Computed values

Li2GeO3 (#36)
functional: r2SCAN
energy offset between the first and second valence bands: 0.00 eV

Cs2Ca2BiSb (#99)
functional: r²SCAN+rVV10
energy offset between the first and second valence bands: 0.00 eV

C14H28N2O12Zn (#2)
functional: r²SCAN+rVV10
energy offset between the first and second valence bands: 0.07 eV

K2CdBr3Cl (Immm)
functional: r²SCAN+rVV10
energy offset between the first and second valence bands: 0.00 eV

Tl2Hg3S4 (#15)
functional: r²SCAN+rVV10
energy offset between the first and second valence bands: 0.00 eV

merwinite (Ca3MgSi2O8)
functional: r2SCAN
energy offset between the first and second valence bands: 0.00 eV

C12H16BrFN2Pd (#2)
functional: r²SCAN+rVV10
energy offset between the first and second valence bands: 0.04 eV

Y3AgSiSe7 (#173)
functional: r2SCAN
energy offset between the first and second valence bands: 0.00 eV

In4AtBr3 (#65)
functional: r²SCAN+rVV10
energy offset between the first and second valence bands: 0.11 eV

C7H7ClO2S (#14)
functional: r²SCAN+rVV10
energy offset between the first and second valence bands: 0.00 eV

C18H13NO4 (#2)
functional: r²SCAN+rVV10
energy offset between the first and second valence bands: 0.01 eV

CaLu2O4 (#63)
functional: r2SCAN
energy offset between the first and second valence bands: 0.11 eV